DFT results

According to HSE06, a niobium substitutional on chromium in Mn₃CrV₄ (P4/mmm) (1-in-4 replacement) has a substitution energy of 0.41 eV.
At the HSE06 level, a lead substitutional on aluminum in Al₁₂Mn (Im3̄) (1-in-24 replacement) shows a density of states within about 0.4 eV of the Fermi level of 0.244 states/eV per atom.
According to LDA, Mo₄Ti₄C₃N₅ (P3m1) (remark: doubtful: it includes the strain energy of another functional's geometry) has a formation energy of -0.99 eV/atom.
According to HSE06, a (11-20) film of BiZnFr (approximately 9 Å thick, with P on the outermost Bi sites) has a calculated band gap of 1.44 eV.
At the AM05 level, the (112̄0) face of CdPbSTe (R3m) (6.3 Å thick) (remark: doubtful: it includes the strain energy of another functional's geometry) shows a surface energy of 0.24 J/m2.
At the PBEsol level, the (100) face of VHf₄N₄ (I4/m) (13.8 Å thick) shows a surface energy of 2.21 J/m2.
At the HSE06 level, P substituting for B in hR24-WB3 (R-3m) (1 in 24) (remark: doubtful: it includes the strain energy of another functional's geometry) shows a substitution energy of 2.76 eV.
At the HISS level, the (101) surface of TiRh5Ga4 (P4/mmm) (11.5 Å film) shows a work function of 4.05 eV.